Simulation summary

r²SCAN gives CsCl-type RhAl(110) with one adsorbed Si atom per cell (100 Å² surface cell) a mean Al-Si bond length between added atoms and the substrate of 2.80 Å and a mean Rh-Si bond length between added atoms and the substrate of 2.28 Å.